{"compound": "interstitial H in the near-interface region of the Al2O3/In-terminated InP(001) system", "system": "9.1 Å into the InP from interface 1, the upper cation-terminated (001) face of InP against Al2O3, bonded to 1 P at charge +1, bonded to 1 In at charge -1", "method": "HISS", "remark": "one site in one model; one charge is only metastable; the same calculation in HSE06 missed its lab check", "energy of the +1/0 transition level relative to the valence-band edge of InP [eV]": 1.83}